Computed values

rock-salt CaO, (001) slab, 11.9 Å slab by HSE06@PBE -> theoretical VBM–CBM gap 4.3 eV [expt.: bulk CaO (Fm-3m): band gap 6.9 eV (direct, optical)]
Cs6TeSF2 (Fm-3m) by RPBE -> harmonic mean of the directional hole effective masses 1.217 m_0, GH 8.50 GPa, Hill-averaged Young's modulus 21.52 GPa, max. Γ phonon freq. (computed cell) 192.8 cm-1
Au5Sb (R32), Pb dopant on a Sb site (Pb_Sb), 1 out of 4 by PET-MAD-S 1.6 (machine-learned potential) -> substitutional energy -0.2 eV
MnAl2O4 spinel (Fd-3m), neutral Al vacancy, 28-atom cell, from the pure elements by DFT-PBE -> E_f 6.6 eV
Ti2FeCo2Ga (Cmcm) by DFT-r2SCAN (remark: doubtful: it includes the strain energy of another functional's geometry) -> energy relative to the composition-weighted average of Ti2Fe3Ga and Ti2Co3Ga in their P63/mmc forms -42.07 meV/atom
Ge2NCl (Pmn2_1), two-dimensional structure, thickness of 2 layers by rev-vdW-DF2 -> ionisation energy 5.8 eV
gray As, (11-20) slab, 13.3 Å slab by vdW-DF2 (remark: doubtful: the k-points may have missed a band edge, or a crossing of bands) -> E_vac − E_CBM 4.9 eV
W2MoSi6 (C222), neutral Mo vacancy, 36-atom cell, from the pure elements by DFT-PBEsol -> E_f 2.8 eV